DFT results

formula, space group, system, theory, remark, E_f [eV per atom]
rhombohedral Na3LiBrCl3, "R3m, no. 160", -, PET-OMat-S (machine-learned potential), -, -1.83
tetragonal Bi2TaNb3Ge4Sb2, "I4mm, no. 107", -, PBE+rVV10L, doubtful: it includes the strain energy of another functional's geometry, -0.22
B2AsN, Cm, -, DFT (PBEsol), -, -0.18
W2MoSi6, C2/m, -, DFT (r2SCAN), doubtful: it includes the strain energy of another functional's geometry, -0.35
cubic ZnNiCr4Se8, "F-43m, no. 216", -, DFT (r2SCAN), doubtful: it includes the strain energy of another functional's geometry, -0.76
hexagonal BaNbO3, "P6_3/mmc, no. 194", -, DFT (PBE), doubtful: it includes the strain energy of another functional's geometry, -2.68
trigonal Mo4W2C3Si3, "P321, no. 150", -, SevenNet-0 (machine-learned potential), -, -0.24
Hf2Pt2Se7S, -, atomically thin sheet, DFT (PBEsol), -, -0.83